Task: estimate the HISS result for Zn on Ga's site next to a vacancy of Ga in InGaZnO4 in P2/m (with its cations ordered, net spin 1 μB at charge -1 and 0 μB at charge -2) (remark: one charge is never the lowest (negative U); the spin is unsure; the pair isn't bound at some charges; this method missed its lab check).
Answer: (-/2-) thermodynamic transition level above the valence band edge 2.90 eV and (-/2-) thermodynamic transition level below the conduction band edge 1.15 eV